DFT results

| compound | space group | case | method | calculated energy band gap [eV] |
|---|---|---|---|---|
| CoSn2 | I4/mcm | -1.5% uniaxial strain along [110] | hybrid DFT (HSE06) | 0.00 |